Computed values

crystal, symmetry, case, functional, work function φ [eV], experiment
Ca2Pt2Ga, C2/c, "(11-1) surface, ending in CaGa over Pt", r²SCAN, 3.12, -
tetragonal V5As4(100), I4/m, "outermost layer As, subsurface V", r²SCAN, 4.38, -
tetragonal Fe3Sc2Si5(101), P4/mnc, "outermost layer ScSi, subsurface Si", r²SCAN, 4.03, -
orthorhombic Au3PdY4(001), Pmm2, "outermost layer Y, subsurface Au and Pd", r²SCAN, 3.11, -
tetragonal Cr5B3(101), I4/mcm, "outermost layer Cr, subsurface B and Cr", r²SCAN, 4.45, Cr5B3 (I4/mcm): work function = 2.72 eV (extrapolated to 0 K from linear high-temperature dependence)
rhombohedral Tl2Ni3S2(0001), R-3m, "outermost layer Tl, subsurface S", r²SCAN, 4.01, -
EuTl3, Pm-3m, "(110) surface, ending in half a plane of Tl over EuTl", r²SCAN, 3.60, -
orthorhombic In2BiS4(110), Imma, "outermost layer S, subsurface BiInS2", r2SCAN+rVV10, 4.49, -
monoclinic BiIn3Te(100), P2_1/m, "outermost layer a half-occupied layer of In, subsurface Te", r2SCAN+rVV10, 4.42, -
orthorhombic RuErSi(101), Pnma, "outermost layer Er, subsurface ErSi", r²SCAN, 3.08, -
monoclinic Bi2PdRhSr(001), P2_1/m, "outermost layer a half-occupied layer of Sr, subsurface Pd", r2SCAN+rVV10, 2.40, -
LuCu2, Imma, "(001) surface, ending in Lu over 2 Cu", r²SCAN, 2.97, -